Simulation summary

Within GFN1-xTB (tight binding), monoclinic ordered W$_{0.5}$Mo$_{0.5}$SSe in Pm (-1.5% biaxial strain in the (001) plane) is found to have a hole effective mass m$_{h}$* harmonically averaged over directions of 1.095 m_0, an energy relative to the unstrained structure of 5.068 meV atom⁻¹ and an average in-plane normal stress (+ tensile, − compressive) of -3.036 GPa.